Calculated properties

Q: What does r2SCAN+D4 give for zinc blende silicon carbide (remark: doubtful: it includes the strain energy of another functional's geometry)?
A: The energy relative to the R3m structure is -0.59 meV/atom.